First-principles data

| Formula | Symmetry | Theory | Volumetric heat capacity at 298 K in the harmonic approximation (r2SCAN) [MJ/(m³·K)] |
|---|---|---|---|
| C8 F18 Li18 Mn4 Ni3 O24 Zn1 | P-1 | derived from harmonic phonons (r2SCAN, with PBEsol+U's Born charges) | 3.26 |
| Ca5(PO4)3F | P63/m | r2SCAN | 2.33 |
| Ni5 O4 S1 | P6_3/mmc | derived from harmonic phonons (r2SCAN, with PBEsol+U's Born charges) | 3.55 |